At the DFT-PBE level, a (100) slab of CeFeSi (about 8 Å thick, orientation given in the ordered crystal's axes, with tin in place of the outermost silicon) shows a calculated band gap of 0.00 eV.
At the DFT-r2SCAN level, K₄CdP₂ in R-3m shows a calculated band gap of 1.17 eV.